Computed values

Crystal & Case & Method & Remark & Result \\
\hline
Σ99 (557)[1-10] symmetric tilt grain boundary in fcc Au & - & PBEsol + Landauer transport & the same calculation in r2SCAN missed its lab check; a lower structure may exist; may depend on the cell's size; the boundary changed form in its last relaxation & resistance–area product (RA) 0.219 fΩ m²; electron reflection coefficient R (mean) 15.7 %; Landauer–Büttiker conductance per unit area 0.7138 ×10¹⁵ S/m² \\
Σ3 (11-1)/(-1-15)[1-10] asymmetric tilt grain boundary in rock-salt ZrN & - & LAK + Landauer transport & the same calculation in r2SCAN missed its lab check on pure metals' clean boundaries; a lower structure may exist & resistance–area product (RA) 1.92 fΩ m²; mean reflection coefficient for electrons arriving from the (11-1) grain 69.5 %; mean reflection coefficient for electrons arriving from the (-1-15) grain 67.2 %; Landauer–Büttiker conductance per unit area 0.3552 ×10¹⁵ S/m² \\
rock-salt TiN(111)–fcc Rh(111) boundary where TiN ends in a plane of Ti atoms & bottom-up sequence, lattice matching 7:9 (surface cells), largest strain 0.9%, in-plane rotation of close-packed rows 19° per successive crystal & LAK + Landauer transport & the same calculation in r2SCAN missed its lab check on sharp joins of pure metals; an idealized interface & resistance–area product (RA) 0.839 fΩ m²; mean electron reflection probability 1 − ⟨T⟩, incident from the bottom TiN lead 47.6 %; mean electron reflection probability for incidence from the upper Rh 69.1 %; Landauer–Büttiker conductance per unit area 0.6952 ×10¹⁵ S/m² \\
the asymmetric 33.6° grain boundary (-2 -13 5)/(-3 -3 2) (Σ33) in bcc Ta & - & LAK + Landauer transport & the same calculation in r2SCAN missed its lab check; a lower structure may exist; a form of nearly equal energy has another resistance & resistance–area product (RA) 1.58 fΩ m²; mean reflection coefficient for electrons arriving from the (-2 -13 5) grain 72.6 %; mean reflection coefficient for electrons arriving from the (-3 -3 2) grain 72.0 %; Landauer–Büttiker conductance per unit area 0.4575 ×10¹⁵ S/m² \\
Σ3 (55-1)/(117)[1-10] asymmetric tilt grain boundary in fcc Ir & - & r2SCAN + Landauer transport & this method missed its lab check & resistance–area product (RA) 0.438 fΩ m²; mean reflection coefficient for electrons arriving from the (55-1) grain 46.5 %; mean reflection coefficient for electrons arriving from the (117) grain 47.3 %; Landauer–Büttiker conductance per unit area 1.072 ×10¹⁵ S/m² \\
Σ3 (441)/(225)[1-10] asymmetric tilt grain boundary in fcc Ag & - & r2SCAN + Landauer transport & this method missed its lab check & resistance–area product (RA) 0.0876 fΩ m²; mean reflection coefficient for electrons arriving from the (441) grain 8.76 %; mean reflection coefficient for electrons arriving from the (225) grain 5.64 %; Landauer–Büttiker conductance per unit area 0.8213 ×10¹⁵ S/m² \\
bcc Mo(110) / 4 atomic planes of hcp Ti(0001) / hcp Ru(0001) junction & bottom layer first, near-coincidence cell with 11, 10 and 12 surface unit cells, strain no more than 3.6%, twist angles between neighbouring crystals' close-packed directions θ_1 = 0°, θ_2 = 28° & r2SCAN + Landauer transport & this method missed its lab check on sharp joins of pure metals; an idealized interface & resistance–area product (RA) 2.63 fΩ m²; average reflection probability R for electrons incident from the lower Mo side 74.6 %; mean electron reflection probability for incidence from the upper Ru 82.2 %; Landauer–Büttiker conductance per unit area 0.2978 ×10¹⁵ S/m² \\
the hcp Ru(0001) / Pnma Ru2Si(010) junction & listed from the bottom up, matched at 12:2 surface cells, strained by up to 2.6%, each crystal's close-packed rows turned from the last one's by 5° & LAK + Landauer transport & the same calculation in r2SCAN missed its lab check on sharp joins of pure metals; an idealized interface & resistance–area product (RA) 1.14 fΩ m²; average reflection probability R for electrons incident from the lower Ru side 70.8 %; mean electron reflection probability for incidence from the upper Ru2Si 40.9 %; Landauer–Büttiker conductance per unit area 0.4896 ×10¹⁵ S/m² \\
CsCl-type NiAl(110) / 4 atomic planes of bcc Ta(110) / CsCl-type NiAl(110) junction & listed from the bottom up, matched at 4:6:4 surface cells, each crystal's close-packed rows turned from the last one's by 16° then 16° & PBEsol + Landauer transport & the same calculation in r2SCAN missed its lab check on sharp joins of pure metals; an idealized interface & resistance–area product (RA) 1.85 fΩ m²; electron reflection coefficient R (mean) 65.6 %; Landauer–Büttiker conductance per unit area 0.3538 ×10¹⁵ S/m² \\
C54 TiSi2(001) / 7.7 O atoms per nm² / bcc Mo(110) junction & lowermost crystal listed first, lattice-matched at 4:11 surface cells with up to 2% strain, close-packed rows rotated in plane by 13° from the preceding crystal's, axes a, b, c in order of increasing length & LAK + Landauer transport & the same calculation in r2SCAN missed its lab check on sharp joins of pure metals; an idealized interface; a lower structure may exist & resistance–area product (RA) 3.48 fΩ m²; mean electron reflection probability 1 − ⟨T⟩, incident from the bottom TiSi2 lead 61.6 %; mean electron reflection probability for incidence from the upper Mo 81.3 %; Landauer–Büttiker conductance per unit area 0.2054 ×10¹⁵ S/m² \\
fcc Cu(110)/Rh(110) bimetal junction with fcc Rh & bottom-up sequence, lattice matching 9:8 (surface cells), largest strain 0.1%, in-plane rotation of close-packed rows 19° per successive crystal & r2SCAN + Landauer transport & this method missed its lab check; an idealized interface; it has moments that may be an artifact & resistance–area product (RA) 0.660 fΩ m²; average reflection probability R for electrons incident from the lower Cu side 34.6 %; mean electron reflection probability for incidence from the upper Rh 67.0 %; Landauer–Büttiker conductance per unit area 0.7691 ×10¹⁵ S/m² \\
the D023 Al3Zr(114) / 4 atomic planes of hcp Ru(0001) / D023 Al3Zr(114) junction & listed from the bottom up, matched at 2:18:2 surface cells, strained by up to 3%, close-packed rows parallel, the two leads aligned & r2SCAN + Landauer transport & this method missed its lab check on sharp joins of pure metals; an idealized interface; a lower structure may exist & resistance–area product (RA) 3.12 fΩ m²; electron reflection coefficient R (mean) 55.3 %; Landauer–Büttiker conductance per unit area 0.1773 ×10¹⁵ S/m² \\
Al-terminated θ-CuAl2(110) / 4 atomic planes of W2N (fcc metal with ordered N in half of its octahedral holes)(001) / Al-terminated θ-CuAl2(110) junction & bottom layer first, near-coincidence cell with 5, 6 and 5 surface unit cells, strain no more than 3.7%, twist angles between neighbouring crystals' close-packed directions θ_1 = 16°, θ_2 = 16° & LAK + Landauer transport & the same calculation in r2SCAN missed its lab check on sharp joins of pure metals; an idealized interface; may not be converged; a lower structure may exist & resistance–area product (RA) 3.84 fΩ m²; electron reflection coefficient R (mean) 77.0 %; Landauer–Büttiker conductance per unit area 0.2009 ×10¹⁵ S/m² \\
Σ73 (981)[-111] symmetric tilt grain boundary in fcc Al & - & r2SCAN + Landauer transport & this method missed its lab check; a lower structure may exist; may depend on the cell's size & resistance–area product (RA) 0.230 fΩ m²; electron reflection coefficient R (mean) 23.9 %; Landauer–Büttiker conductance per unit area 1.041 ×10¹⁵ S/m² \\
the hcp Ru(0001) / 11 atomic planes of Ta-terminated rock-salt TaN(111) / hcp Ru(0001) junction & listed from the bottom up, matched at 4:3:4 surface cells, strained by up to 0.3%, each crystal's close-packed rows turned from the last one's by 30° then 30° & PBEsol + Landauer transport & the same calculation in r2SCAN missed its lab check on sharp joins of pure metals; an idealized interface & resistance–area product (RA) 1.57 fΩ m²; electron reflection coefficient R (mean) 72.2 %; Landauer–Büttiker conductance per unit area 0.4604 ×10¹⁵ S/m² \\
Σ13 (52-70)[0001] symmetric tilt grain boundary in hcp Ru & - & PBEsol + Landauer transport & the same calculation in r2SCAN missed its lab check & resistance–area product (RA) 0.704 fΩ m²; electron reflection coefficient R (mean) 50.6 %; Landauer–Büttiker conductance per unit area 0.7181 ×10¹⁵ S/m² \\